Calculated properties

formula  theory  sheet resistance Rs [Ω/sq]  active dopant concentration at the surface [10¹⁹ cm⁻³]
35 nm of Si with 6×10²⁰ cm⁻³ P on 2×10¹⁷ cm⁻³ B, after 0.0036 s at 1250 °C  Ours   (PBEsol)  128  40.5
Si:P (20 nm, 7×10²⁰ cm⁻³) on Si:In (1×10¹⁸ cm⁻³) annealed for 0.06 s at 1250 °C  VASP (LDA)  125  42.7